First-principles data

formula, space group, system, method, remark, result
Y2RhSi, Amm2, -, DFT-HSE06, -, theoretical energy band gap 0.00 eV
HfTaV2Ge2, P4mm, -, rSCAN, -, electronic DOS in a window of about ±0.4 eV centered on the Fermi energy 0.441 states/eV per atom
ZrNbSe4, I-4m2, -1% strain applied along the [001] axis, DFT-r2SCAN, doubtful, c-axis Drude plasma frequency 1.738 eV
Cs2RbAgF4, Immm, -, DFT-r2SCAN, -, CBM effective mass 0.66 m0